First-principles data

Si(100)-(2×1), with one H on each dimer atom, reaction Si-H* + SiHCl3 → Si-Cl* + SiH2Cl2, 1.18 nm² cell / optB88-vdW//r2SCAN+rVV10 (remark: r2SCAN+rVV10 missed its lab check on barriers) / activation barrier from the adsorbed state 1.48 eV / apparent activation energy relative to the separated reactants 1.06 eV
4H-polytype SiC, (0001) surface with bilayer steps, remaining dangling bonds terminated by H, reaction SiH4(g) → SiH3* + H* (dissociative adsorption; SiH3 goes to the C atom and H to the Si atom) at an atom of a step's edge and a top atom bonded to it (bare C and bare Si), 2.62 nm² cell / r2SCAN+rVV10 (remark: this method missed its lab check on barriers) / activation energy from the adsorbed state 0.17 eV / TS energy vs. separated reactants -0.29 eV / Ea,rev 2.36 eV
bare TiN(100), reaction [CH3O]* + Ru(EtCp)(dmpd) → dmpd* + [CH3O]Ru(EtCp) (Ru(EtCp)(dmpd) = (2,4-dimethylpentadienyl)(ethylcyclopentadienyl)ruthenium) at a full inhibitor layer of trimethoxy(propyl)silane (bound by Si(nPr)(OMe)3 → SiC5H13O2* + CH3O*; 1.7 per nm²), 1.78 nm² cell / r2SCAN+rVV10 (remark: not checked against measurements; from a constrained structure, not a true saddle; its electronic state is in doubt) / activation barrier from the adsorbed state 5.08 eV
amorphous SiO2 with a surface OH concentration of 4.1 × 10¹⁴ cm⁻², etch step (*O)3SiF + HF(g) → (*O)2SiF2 + *OH (HF breaking the Si-O back bond, with a neighbouring group of the surface as the proton's relay), at a site where one Si atom starts bonded to F at 1.59, O at 1.60, O at 1.63, O at 1.63 Å, 1.45 nm² cell / rev-vdW-DF2//r2SCAN+rVV10 (remark: r2SCAN+rVV10 missed its lab check on barriers; one patch of a glass that a learned potential made; one site of one small amorphous model; the reference surface relaxed to a lower form; the surface is metastable, as it has a lower form) / activation energy from the adsorbed state 1.63 eV / ETS relative to the separated reactants 1.04 eV / reverse reaction barrier 2.42 eV
bare Co(0001) surface, reaction [C6H5N]H* + CoCp2 → [C6H5N]Co(C5H5)* + CpH (CoCp2 = bis(cyclopentadienyl)cobalt) at a full inhibitor layer of aniline (bound by aniline → C6H6N* + ½ H2; 2.0 per nm²), 1.47 nm² cell / rev-vdW-DF2//r2SCAN+rVV10 (remark: not checked against measurements; a spectator ligand has slipped on or left its metal; its electronic state is in doubt) / activation barrier from the adsorbed state 1.74 eV
β-Si3N4(10-10) with 4.5 NH2 and 4.5 NH per nm², reaction N-H* + SiMe3(NMe2) → N-SiMe3* + HNMe2 (first ligand exchange), 1.32 nm² cell / HSE06-D3(BJ)//r2SCAN+rVV10 (remark: r2SCAN+rVV10 missed its lab check on barriers) / activation energy from the adsorbed state 1.89 eV / TS energy vs. separated reactants 1.09 eV / reverse activation energy from the adsorbed products 1.74 eV / effective energy barrier including the desorption step (largest climb from any state to any later state) 1.89 eV
amorphous Ta2O5 with 4.7 OH per nm², reaction O-H* + Ru(EtCp)2 → O-Ru(EtCp)* + EtCpH (Ru(EtCp)2 = bis(ethylcyclopentadienyl)ruthenium) at a full inhibitor layer of aniline (bound by aniline + OH* → C6H6N* + H2O; 3.9 per nm²), less one molecule per cell,, 1.27 nm² cell / r2SCAN+rVV10 (remark: not checked against measurements; crowded by its periodic images; from a constrained structure, not a true saddle; one patch of a glass that a learned potential made; the slab has a lower form) / activation barrier from the adsorbed state 1.10 eV
Cu(100), with half a layer of Cl in fourfold hollows (c(2×2)), reaction SiMe3(NMe2) → C5H14NSi* + H* (by C-H scission, with the H going to the surface's Cl; SiMe3(NMe2) = (dimethylamino)trimethylsilane), 1.01 nm² cell / RPBE//r2SCAN+rVV10 (remark: r2SCAN+rVV10 missed its lab check on barriers) / activation barrier from the adsorbed state 1.74 eV / apparent activation energy relative to the separated reactants 2.08 eV
amorphous H12Si108 (a-Si:H, 10 at.% H), reaction Si-Si + H2O → Si-OH + H-Si of one molecule with one Si-Si bond, at one 2.37 Å bond picked as typical, with the attacked Si bonded to 4 Si, and the leaving Si to 4 Si at angles of 90°, 96° and 116° to the bond / r2SCAN+rVV10 (remark: barely checked against measurements; a learned potential made the glass; probably about 0.2 eV too low, to judge by coupled cluster on molecules; the highest of 2 saddles; a higher saddle may lie on the way) / E_act with respect to the molecule's most favorable state next to the bond 1.25 eV
clean anatase TiO2(101) surface, reaction SiMe3(NMe2) → SiMe3* + NMe2* (dissociative adsorption), 1.16 nm² cell / rev-vdW-DF2//r2SCAN+rVV10 (remark: r2SCAN+rVV10 missed its lab check on barriers) / activation energy from the adsorbed state 0.82 eV / TS energy vs. separated reactants -0.19 eV / Ea,rev 0.83 eV / max(Ej − Ei) over all states i and later states j of the reaction path 0.82 eV
hydroxylated monoclinic HfO2(001), with 7.6 bridging OH per nm², reaction O-H* + ZrCl4 → O-ZrCl3* + HCl (first ligand exchange), 1.06 nm² cell / rev-vdW-DF2//r2SCAN+rVV10 (remark: r2SCAN+rVV10 missed its lab check on barriers; a higher saddle may lie on the way; a lower path may exist) / activation energy from the adsorbed state 1.14 eV / energy of the transition state with respect to the infinitely separated reactants -1.35 eV / reverse activation energy relative to the adsorbed products 0.50 eV / overall Ea (max. rise from any state to a later state, incl. desorption) 1.21 eV
vitreous AlN, reaction Al-N + NH3 → Al-NH2 + H-N of one molecule with one Al-N bond, at one 2.06 Å bond picked for a low transition state, with the attacked Al bonded to 5 N, and the leaving N to 4 Al at angles of 99°, 116° and 137° to the bond / r2SCAN on r2SCAN+rVV10 geometries (remark: barely checked against measurements; a learned potential made the glass; other bonds change too; probably about 0.2 eV too low, to judge by coupled cluster on molecules; the search is unsure in glasses with a metal; includes the molecule's move from another atom, where it may react more easily; next to no barrier is left with zero-point energy) / E_act with respect to the molecule's most favorable state next to the bond 0.04 eV